Computed values

| crystal | case | functional | remark | energy of the saddle point relative to the starting site, without zero-point energy [eV] |
|---|---|---|---|---|
| oxygen in-diffusion at Ir(111) | O areal density 1.7 nm⁻², from the energetically preferred site in the top 2.15 Å to that 2.15–4.3 Å below the surface | BEEF-vdW on rescaled rev-vdW-DF2 geometries | not checked against measurements; magnetic, but relaxed without spin; the saddle leads to a state with a displaced host atom; not the effective barrier, as the route passes a lower minimum that would trap the atom | 3.01 |
| outward diffusion of F at the Si-terminated C49-TiSi2(021) surface | axes a < c < b, the most weakly bound atom of an adsorbed layer of 9.8 F atoms/nm² (8 per cell), with the others left on the surface, from its most stable site 2.37 to 4.73 Å deep to that up to 2.37 Å deep | BEEF-vdW on rescaled rev-vdW-DF2 geometries | not checked against measurements; the real surface would probably be partly covered by its own adatoms; a lower minimum on the inner side makes the barrier from there higher; the saddle leads to a state with a displaced host atom; not the effective barrier, as the route passes a lower minimum that would trap the atom | 0.05 |